Computed values

When W at the Σ17 (410)[001] symmetric tilt grain boundary in fcc Cu (substituting for Cu, 1.26 solute atoms per nm²) is calculated with r2SCAN + Landauer transport (remark: this method missed its lab check on pure metals' clean boundaries; may not be converged), the specific resistance added to the clean boundary's is 0.277 fΩ m², the specific resistance is 0.406 fΩ m², the mean electron reflection probability is 31.6 % and the Landauer conductance per area is 0.7772 ×10¹⁵ S/m². We ran LAK + Landauer transport on Cu substituting for Al at the Σ7 (321)[-111] symmetric tilt grain boundary in CsCl-type NiAl (3.26 solute atoms per nm²) (remark: the same calculation in r2SCAN missed its lab check on pure metals' clean boundaries; may not be converged) and found that its specific resistance added to the clean boundary's is 0.095 fΩ m², its specific resistance is 0.885 fΩ m², its mean electron reflection probability is 48.0 % and its Landauer conductance per area is 0.5422 ×10¹⁵ S/m².